formula, space group, functional, calculated bandgap [eV]
CaCdZn2O4, Amm2, hybrid DFT (HSE06), 2.37